When BMo₂Sn [P6₃/mmc] is calculated with PET-OMat-S (machine-learned potential), the lowest zone-centre optic mode frequency (negative when imaginary) is 68.26 cm^-1.
We ran PET-OMAD-S (machine-learned potential) on Ba2CuZnGe2 [P-6m2] and found that its lowest zone-centre optic mode frequency (negative when imaginary) is 59.04 cm^-1.
We ran DFT-PBEsol on lithium tin oxide (Li₂SnO₃) [Cmmm] ([100] axis strained uniaxially by +1.2%) and found that its lowest zone-centre optic mode frequency (negative when imaginary) is 235.2 cm^-1.
When MgYSn2 [I4/mmm] is calculated with HISS, the lowest zone-centre optic mode frequency (negative when imaginary) is 81.88 cm^-1.